Mg atom inserted into amorphous Na2Si2O5, charge state q = +2, arithmetic mean over cells by r²SCAN (remark: not checked against measurements; a learned potential made the glass; a lower path may be missing) => energy barrier to migrate 10 Å from the most stable site 2.82 eV
Mo atom inserted into amorphous Y2Si2O7, charge state q = +2, arithmetic mean over cells by HSE06 on r²SCAN geometries (remark: not checked against measurements; a learned potential made the glass; a lower path may be missing) => energy barrier to migrate 10 Å from the most stable site 3.32 eV
Ni atom inserted into amorphous MgAl2O4, charge state q = +1, arithmetic mean over cells by DD-PBE0 on r²SCAN geometries (remark: not checked against measurements; a learned potential made the glass) => energy barrier to migrate 10 Å from the most stable site 1.64 eV
one extra Ag atom in organosilicate glass (SiCOH) with a 1:1 methyl:Si ratio, charge state q = +1, arithmetic mean over cells by PBEsol on r²SCAN geometries (remark: not checked against measurements; the glass is a bond-switching model; a lower path may be missing) => energy barrier to migrate 10 Å from the most stable site 0.66 eV